Computed values

zirconium vanadium carbide (ZrVC2) (space group No. 166) | DFT-PBEsol | ρλ perpendicular to the c-axis: 13.31 10⁻¹⁶ Ω m² | ρλ along the c-axis: 8.704 10⁻¹⁶ Ω m²
NiAs-type PtSn (space group P63/mmc) | DFT-r2SCAN | ρλ perpendicular to the c-axis: 8.595 10⁻¹⁶ Ω m² | ρλ along the c-axis: 16.21 10⁻¹⁶ Ω m²
omega-phase Ti, at 12 GPa | DFT-PBEsol | ρλ perpendicular to the c-axis: 10.94 10⁻¹⁶ Ω m² | ρλ along the c-axis: 11.93 10⁻¹⁶ Ω m²
Pd (space group Fm-3m), +1.5% biaxial strain in the (001) plane | DFT-PBEsol | ρλ perpendicular to the c-axis: 4.014 10⁻¹⁶ Ω m² | ρλ along the c-axis: 4.148 10⁻¹⁶ Ω m² | elastic strain energy: 2.306 meV/atom | average in-plane normal stress (+ tensile, − compressive): 1.638 GPa
intermetallic Ag2InGa (space group No. 123), on the lattice of Ag2InSn | DFT-PBEsol | ρλ perpendicular to the c-axis: 8.267 10⁻¹⁶ Ω m² | ρλ along the c-axis: 9.558 10⁻¹⁶ Ω m²
AlAg (space group P4/nmm) | DFT-PBEsol | ρλ perpendicular to the c-axis: 6.693 10⁻¹⁶ Ω m² | ρλ along the c-axis: 11.63 10⁻¹⁶ Ω m²
titanium molybdenum nitride (TiMoN) (space group No. 109) | DFT-PBEsol | ρλ perpendicular to the c-axis: 10.60 10⁻¹⁶ Ω m² | ρλ along the c-axis: 19.53 10⁻¹⁶ Ω m² | isotropic aggregate V_S: 3.438 km s⁻¹ | Debye temperature from elastic wave velocities: 501.9 K
intermetallic WMo2 (space group No. 164) | DFT-r2SCAN | ρλ perpendicular to the c-axis: 7.505 10⁻¹⁶ Ω m² | ρλ along the c-axis: 7.102 10⁻¹⁶ Ω m²
α-Zr (space group P63/mmc) | DFT-r2SCAN | ρλ perpendicular to the c-axis: 16.62 10⁻¹⁶ Ω m² | ρλ along the c-axis: 12.02 10⁻¹⁶ Ω m²
fcc Ca (space group Fm-3m), -1% biaxial strain in the (111) plane | DFT-PBE | ρλ perpendicular to the c-axis: 11.26 10⁻¹⁶ Ω m² | ρλ along the c-axis: 11.69 10⁻¹⁶ Ω m² | elastic strain energy: 1.255 meV/atom | average in-plane normal stress (+ tensile, − compressive): -0.535 GPa
MoP (space group P-6m2), at 16 GPa | DFT-r2SCAN | ρλ perpendicular to the c-axis: 12.44 10⁻¹⁶ Ω m² | ρλ along the c-axis: 8.900 10⁻¹⁶ Ω m²
molybdenum antimonide (MoSb) (space group No. 187) | DFT-r2SCAN | ρλ perpendicular to the c-axis: 15.92 10⁻¹⁶ Ω m² | ρλ along the c-axis: 14.49 10⁻¹⁶ Ω m²
3R-CaSi2 | DFT-PBE | ρλ perpendicular to the c-axis: 41.66 10⁻¹⁶ Ω m² | ρλ along the c-axis: 36.20 10⁻¹⁶ Ω m²
B2 TiRu, +1% biaxial strain in the (001) plane | DFT-r2SCAN | ρλ perpendicular to the c-axis: 16.92 10⁻¹⁶ Ω m² | ρλ along the c-axis: 16.34 10⁻¹⁶ Ω m² | elastic strain energy: 4.376 meV/atom | average in-plane normal stress (+ tensile, − compressive): 4.844 GPa
hexagonal VB2, at 10 GPa | DFT (LDA) | ρλ perpendicular to the c-axis: 7.327 10⁻¹⁶ Ω m² | ρλ along the c-axis: 6.144 10⁻¹⁶ Ω m²
barium nitride (Ba2N) (space group No. 166), +3% biaxial strain in the (0001) plane | DFT-r2SCAN | ρλ perpendicular to the c-axis: 26.91 10⁻¹⁶ Ω m² | ρλ along the c-axis: 153.6 10⁻¹⁶ Ω m²